Computed values

| formula | case | theory | remark | (+4/+3) charge transition level above the VBM of amorphous In3GaZn2O8 [eV] | (+3/+2) charge transition level above the VBM of amorphous In3GaZn2O8 [eV] |
|---|---|---|---|---|---|
| O vacancy with added N near the amorphous Al2O3/amorphous In3GaZn2O8 interface | d_int = 2.6 Å (in a-In3GaZn2O8, from interface #1) | HISS | one site in one model; a metastable level in HSE06; the glass itself may hold the carrier; the defect moves or rebonds away from this site; includes a wider rearrangement of the stack; the same calculation in HSE06 missed its lab check | 2.67 | 2.86 |